DFT results

Formula; Symmetry; Theory; Density [g/cm³]; Mean distance to the nearest neighbour [Å]; Lattice constant a [Å]; Lattice constant b [Å]; Lattice constant c [Å]; Mean distance from the Sr site to its 6 nearest neighbours [Å]
SrPdF5; No. 71; r2SCAN; 4.033; 2.034; 4.263; 6.496; 8.594; 2.444